MnRhPtAl [F-43m], on the lattice of MnCoPtAl | PBEsol | density of states within about 0.2 eV of the Fermi level 0.485 states/eV per atom | mean Fermi velocity 4.371 10⁵ m/s | spin polarisation near the Fermi level -20.15 % | largest spin moment on one atom 3.613 μB
Ta3Ir5 [Amm2] | OFR2 | density of states within about 0.2 eV of the Fermi level 0.555 states/eV per atom
Pd2InSn [P4/mmm], in the Pd2InAl lattice | vdW-DF-cx | density of states within about 0.2 eV of the Fermi level 0.290 states/eV per atom
AuSbAs [P3m1] | LDA | density of states within about 0.2 eV of the Fermi level 0.481 states/eV per atom | mean Fermi velocity 9.320 10⁵ m/s
MgTi2Pt2 [Immm], in the MgSc2Pt2 lattice | r2SCAN | density of states within about 0.2 eV of the Fermi level 0.732 states/eV per atom | spin polarisation near the Fermi level -9.16 % | largest spin moment on one atom 0.838 μB | Drude plasma energy (mean over directions) 3.966 eV | resistivity times mean free path, ρλ (mean over directions) 13.10 10⁻¹⁶ Ω m²
BaAuCu [P-6m2] | r2SCAN | density of states within about 0.2 eV of the Fermi level 0.366 states/eV per atom | mean Fermi velocity 6.013 10⁵ m/s | Drude plasma energy (mean over directions) 4.005 eV | Drude plasma energy (in the basal plane) 4.371 eV | Drude plasma energy (along c) 3.149 eV | resistivity times mean free path, ρλ (mean over directions) 22.66 10⁻¹⁶ Ω m²
MgYZnGa [F-43m], in the MgYAuGa lattice | BEEF-vdW | density of states within about 0.2 eV of the Fermi level 0.240 states/eV per atom | mean Fermi velocity 5.031 10⁵ m/s
FeCoS2 [P-4m2], in the MnCoS2 lattice | LAK | density of states within about 0.2 eV of the Fermi level 0.370 states/eV per atom | mean Fermi velocity 4.243 10⁵ m/s
CaScS2 [P6_3/mmc] | r2SCAN | density of states within about 0.2 eV of the Fermi level 0.429 states/eV per atom
BaPd2Ag4 [I4/mmm] | r2SCAN+SOC | density of states within about 0.2 eV of the Fermi level 0.305 states/eV per atom
Nb4Ni [C2/m] | PBEsol | density of states within about 0.2 eV of the Fermi level 0.939 states/eV per atom | shear modulus (Hill average) 57.16 GPa | Young's modulus (Hill average) 155.4 GPa | Poisson's ratio (Hill average) 0.359 | longitudinal speed of sound in a polycrystal 5.412 km/s | transverse speed of sound in a polycrystal 2.539 km/s
ordered Al0.5In0.5Pt [Pmm2] | SCAN | density of states within about 0.2 eV of the Fermi level 0.302 states/eV per atom | mean Fermi velocity 8.513 10⁵ m/s
MgTiIrZn [F-43m] | r2SCAN | density of states within about 0.2 eV of the Fermi level 0.708 states/eV per atom | mean Fermi velocity 3.409 10⁵ m/s | Drude plasma energy (mean over directions) 4.051 eV | resistivity times mean free path, ρλ (mean over directions) 11.16 10⁻¹⁶ Ω m²
CaPd2Sb [R-3m], on the lattice of SrPd2Sb | PBEsol | density of states within about 0.2 eV of the Fermi level 0.418 states/eV per atom | mean Fermi velocity 6.488 10⁵ m/s | Drude plasma energy (mean over directions) 4.945 eV | Drude plasma energy (in the basal plane) 5.874 eV | Drude plasma energy (along c) 2.086 eV | resistivity times mean free path, ρλ (mean over directions) 15.37 10⁻¹⁶ Ω m²
WCo2Al3 [P4/mmm] | LDA | density of states within about 0.2 eV of the Fermi level 0.523 states/eV per atom
Heusler TiCu2Al | PBEsol | density of states within about 0.2 eV of the Fermi level 0.429 states/eV per atom | mean Fermi velocity 4.892 10⁵ m/s | Drude plasma energy (mean over directions) 4.745 eV | resistivity times mean free path, ρλ (mean over directions) 11.33 10⁻¹⁶ Ω m²